First-principles data

We ran r²SCAN on r²SCAN+rVV10 geometries on a surface Ni atom (bonded to H and 5 Si, and to Si of the adsorbate; 0.2 Å above the adsorbate-free surface's top heavy atom) beside intact adsorbed SiH3(NEt2) on bare NiSi(010), in the setting Pnma, whose b is the shortest axis (coverage 0.89 per nm²) (remark: the thin slab distorts; the surface is metastable, as it has a lower form) and found that its Ni Bader charge (ground state) is -0.18 e and its final-state partial charge on Ni from Bader analysis, including the charge of the core hole is 0.14 e.